DFT results

Ac4N2Se3 (C2/m) by PBEsol -> ΔEf -1.75 eV/atom
ZrNbZn (I4mm) by r2SCAN -> ΔEf -0.06 eV/atom